First-principles data

[PBE] AlCo [Pm-3m], on the lattice of HfCo: mean distance to the nearest neighbour = 2.747 Å, mean distance from the Al site to its 8 nearest neighbours = 2.747 Å
[PBE] LuNi2Si2 [I4/mmm], on the lattice of HfNi2Si2: mean distance to the nearest neighbour = 2.387 Å, mean distance from the Lu site to its 16 nearest neighbours = 2.981 Å
[r2SCAN] HgS2Zn [P3m1], +3% biaxial strain in the (11-20) plane, other dimensions held: mean distance to the nearest neighbour = 2.460 Å, shortest distance from Hg to its first shell of neighbours = 2.573 Å, longest distance from Hg to its first shell of neighbours = 2.595 Å
[PBEsol] rutile (O2Ti), +1.5% uniaxial strain along [001], other dimensions held: mean distance to the nearest neighbour = 1.956 Å, shortest distance from O to its first shell of neighbours = 1.956 Å, longest distance from O to its first shell of neighbours = 1.981 Å
[r2SCAN] TaTeSe, sheet: mean distance to the nearest neighbour = 2.665 Å, height between the outermost atoms = 3.812 Å, lattice constant a = 3.584 Å, lattice constant b = 6.192 Å, mean distance from the Ta site to its 6 nearest neighbours = 2.703 Å
[PBE] IrNiSi2Ti2 [P21/m], +1.5% uniaxial strain along [001], other dimensions held: mean distance to the nearest neighbour = 2.450 Å, shortest distance from Si to its first shell of neighbours = 2.320 Å, longest distance from Si to its first shell of neighbours = 2.704 Å
[r2SCAN] Ni3Sb2Sn2 [C2/m], on the lattice of Ni3Sn2Bi2: mean distance to the nearest neighbour = 2.633 Å, mean distance from the Sb site to its 5 nearest neighbours = 2.700 Å
[rev-vdW-DF2] SSe7Sn2Zr2 [P3m1], on the lattice of Sn2Pt2SSe7: mean distance to the nearest neighbour = 2.672 Å, mean distance from the Zr site to its 6 nearest neighbours = 2.656 Å
[PBE+D3(BJ)] Pt2Se6Zr [P-3m1], +2% uniaxial strain along [1-100], other dimensions held: mean distance to the nearest neighbour = 2.580 Å, shortest distance from Se to its first shell of neighbours = 2.519 Å, longest distance from Se to its first shell of neighbours = 2.712 Å
[PBEsol] hcp Cd [P63/mmc], -4.5% biaxial strain in the (0001) plane, other dimensions held: mean distance to the nearest neighbour = 2.795 Å, shortest distance from Cd to its first shell of neighbours = 2.795 Å, longest distance from Cd to its first shell of neighbours = 3.244 Å
[PBEsol] Co2NiSe4 [Fd-3m], -3% biaxial strain in the (001) plane, other dimensions held: mean distance to the nearest neighbour = 2.230 Å, shortest distance from Ni to its first shell of neighbours = 2.202 Å, longest distance from Ni to its first shell of neighbours = 2.202 Å
[PBE+D3(BJ)] GaS [P-6m2], on the lattice of GaSe: mean distance to the nearest neighbour = 2.410 Å, mean distance from the S site to its 3 nearest neighbours = 2.410 Å
[PBEsol] CaMg4Y [P-6m2], +1.6% biaxial strain in the (0001) plane, other dimensions held: mean distance to the nearest neighbour = 3.199 Å, shortest distance from Y to its first shell of neighbours = 3.555 Å, longest distance from Y to its first shell of neighbours = 3.792 Å
[PBEsol] HfTi [Pmm2], +2% uniaxial strain along [100], other dimensions held: mean distance to the nearest neighbour = 2.809 Å, shortest distance from Hf to its first shell of neighbours = 2.743 Å, longest distance from Hf to its first shell of neighbours = 3.216 Å
[PBE] WS2, sheet: mean distance to the nearest neighbour = 2.428 Å, height between the outermost atoms = 3.486 Å, lattice constant a = 3.200 Å, lattice constant b = 5.726 Å, mean distance from the W site to its 8 nearest neighbours = 2.535 Å
[PBE+D3(BJ)] GaSSeTl [P-6m2], +2% uniaxial strain along [1-100], other dimensions held: mean distance to the nearest neighbour = 2.542 Å, shortest distance from Se to its first shell of neighbours = 2.517 Å, longest distance from Se to its first shell of neighbours = 2.532 Å